Simulation summary

* monoclinic ScGaN2 (scandium gallium nitride) [No. 8], (010) surface plane, 8.4 Å slab: HISS calculated VBM–CBM gap 3.22 eV
* monoclinic intermetallic RhAuGa3 [No. 12]: HISS calculated VBM–CBM gap 0.00 eV
* RuZn3, (100) film, about 7 Å thick, with Li for the outermost Zn: HSE net magnetization 0.22 μB/atom
* Na5Co2S4Br [Imm2]: GGA-PBEsol highest spin moment of any atom 1.733 μB
* tetragonal LaAuZn2Ge (lanthanum gold zinc germanide) [No. 107]: r²SCAN E_form -0.65 eV atom⁻¹
* triclinic Zn4SiGe3O12 [No. 2]: rigid-ion Morse (force field) Voigt–Reuss–Hill shear modulus 119.5 GPa, E_Hill 303.9 GPa, highest phonon frequency at q = 0 for the cell used in the calculation 911.5 1/cm, mixing enthalpy with respect to Pnma ZnGeO3 and Pnma ZnSiO3 3.568 meV/atom, ν_H 0.272, longitudinal sound speed in the polycrystalline material 7.728 km s⁻¹
* tetragonal Sc6AlN7 (scandium aluminum nitride) [No. 139]: MACE-MPA-0 (machine-learned potential) E_form -1.80 eV atom⁻¹
* MgSc6Cu5 [Cmmm]: HSE12 N(E) within ~0.4 eV of E_F 0.509 states/eV per atom
* orthorhombic HfRuSi (hafnium ruthenium silicide) [No. 62]: r²SCAN cell volume per atom 15.7 A^3/atom
* BaMg2Ag4Zn [R-3m], (11-20) surface, 4.6 Å film: GGA-PBEsol surface energy γ 0.75 J m⁻²
* Cr [Im-3m], (311) surface, 5.5 Å film: GGA-PBEsol mean NN distance 2.258 Å, slab thickness between the outermost nuclei 4.623 Å, shortest nearest-neighbor distance 2.130 Å
* SrYAu2Zn2 [P-3m1], (11-20) surface, 9.1 Å film: r²SCAN surface energy γ 1.06 J m⁻²